formula, space group, theory, energy relative to the composition-weighted average of Zr₂S and Zr₂Se in their P63/mmc forms [meV per atom]
orthorhombic Zr₈Se₃S, Imm2, r²SCAN, 6.204